First-principles data

Within HSE06, WPt2(001) surface (Cmcm, orthorhombic) (t_film = 4.5 Å) is found to have a vacuum work function of 5.19 eV.
V_Zr⁰ (site 3 of 4) in ordered Hf0.375Zr0.5Ti0.125N (Cm, monoclinic) (supercell of 48 atoms) was studied in HSE06, where its DOS within ~0.4 eV of E_F equals 0.259 states/eV per atom.
HfTiSi(010) surface (Pnma, orthorhombic) (t_film = 5.5 Å) was studied in MACE-MPA-0 (machine-learned potential), where its surface formation energy equals 2.10 J m⁻².
CaPtGa (P-6m2) was studied in optB86b-vdW, where its DOS within ~0.4 eV of E_F equals 0.551 states/eV per atom.
Within HSE06+D3, P2S3 (Pmn21) is found to have a calculated minimum vertical band gap of 3.475 eV.
Within Stillinger-Weber (force field), ordered Cd0.4Zn0.6S0.2Te0.8 (R3m, rhombohedral) is found to have an elastic stiffness constant C44 of 21.12 GPa, a polycrystalline Poisson's ratio ν (Hill average) of 0.321, a polycrystalline longitudinal elastic wave velocity v_l of 3.784 km s⁻¹, a S-wave velocity of the polycrystalline material of 1.942 km s⁻¹ and an elastic-constant Debye temperature T_D of 212.2 K.
ZrTa8Nb2(001) surface (C2/m, monoclinic) (t_film = 21.4 Å) was studied in HSE06, where its calculated band gap E_g equals 0.00 eV.
Nb2Pd(101) surface (I4/mcm, tetragonal) (t_film = 9.9 Å) was studied in AM05 (remark: doubtful: it includes the strain energy of another functional's geometry), where its surface formation energy equals 2.40 J m⁻².
Within PBEsol, NaBeP (P4/nmm) is found to have an E_f of -0.46 eV per atom.
Within HSE06, the (100) surface of CaIr2SiGe (P4/nmm) (4.1 Å film) (remark: doubtful: it includes the strain energy of another functional's geometry) is found to have a surface formation energy of 1.47 J m⁻².
Ni substituting for Pd (site 1 of 4) in Pd9CuSn2 (P4/mmm) (1 in 18) was studied in r²SCAN, where its DOS within ~0.4 eV of E_F equals 0.674 states/eV per atom, its spin polarization around the Fermi energy equals -14.88 %, its total spin moment m_s of the cell equals 1.992 μ_B and its max. atomic spin moment m_s equals 1.095 μ_B.
V_Ca⁰ (5-fold site) in Ca2CdAs2 (Cmc21, orthorhombic) (30-atom supercell, referenced to the pure elements) was studied in r²SCAN (remark: doubtful), where its E_f equals 4.54 eV.
Ru_W⁰ in WMoRuRh (Pmmm, orthorhombic) (32-atom supercell, referenced to the pure elements) was studied in PBEsol, where its E_f equals 0.14 eV.
V2Co3Ni (C2, monoclinic) was studied in r²SCAN (remark: doubtful), where its DOS within ~0.4 eV of E_F equals 0.998 states/eV per atom, its spin polarization around the Fermi energy equals -30.82 %, its max. atomic spin moment m_s equals 1.527 μ_B and its E_mix (ref. VNi2 and VCo2, both Immm) equals 16 meV per atom.
Ba2Au (P-3m1, trigonal) was studied in HSE06, where its DOS within ~0.4 eV of E_F equals 0.715 states/eV per atom.
Within revTPSS, Sn_Ta⁰ in TaSnS2Se2 (P-3m1, trigonal) (supercell of 24 atoms) is found to have a DOS within ~0.4 eV of E_F of 0.261 states/eV per atom.
The (110) surface of CaYAuGe (F-43m) (7.5 Å film) was studied in r²SCAN, where its calculated band gap E_g equals 0.00 eV.
Within AM05, Mg2Cd6TeSSe6 (P1) is found to have an average electron effective mass of 0.11 m_e.
fluorite-type PtSn2(110) surface (t_film = 9.1 Å) was studied in vdW-DF3-opt1 (remark: doubtful: it includes the strain energy of another functional's geometry), where its surface formation energy equals 0.75 J m⁻².
A 2D sheet of niobium(IV) telluride (P63/mmc, hexagonal) (layer count 1) was studied in HISS, where its DOS within ~0.2 eV of E_F equals 0.622 states/eV per atom.
SrCuRhSb2(100) surface (P4/nmm, tetragonal) (t_film = 4.5 Å) was studied in PET-OMAD-S (machine-learned potential), where its surface formation energy equals 0.61 J m⁻².
Within HSE06, a (001) film of Ti4Nb2Mo (about 12 Å thick ({11-20} on the underlying hexagonal axes), with Cr for the outermost Nb) is found to have a DOS within ~0.2 eV of E_F of 0.898 states/eV per atom.
Within optB88-vdW, Ge_Si (5-fold site) in SrPdSi3 (I4mm, tetragonal) (substitution level 1/27) is found to have a DOS within ~0.4 eV of E_F of 0.326 states/eV per atom.
Within MACE-MPA-0 (machine-learned potential), Ba4Mg3(101) surface (I4/mmm, tetragonal) (t_film = 4.2 Å) is found to have a surface formation energy of 0.41 J m⁻².